First-principles data

| Compound | Space group | System | Theory | Remark | Surface formation energy [J m⁻²] |
|---|---|---|---|---|---|
| B19 WIr | Pmma | (001) surface, 9.7 Å film | DFT (PBEsol) | doubtful: it includes the strain energy of another functional's geometry | 2.88 |
| BiSb (010) | P2_1/m | 9.0 Å thick film | PET-MAD-S 1.6 (machine-learned potential) | - | 0.38 |
| Ta5NbN6 | P-62m | (10-10) surface, 9.0 Å film | rev-vdW-DF2 | doubtful: it includes the strain energy of another functional's geometry | 3.57 |
| trirutile MgTa2O6 (001) | - | 4.6 Å thick film | CHGNet 0.3.0 (machine-learned potential) | - | 2.23 |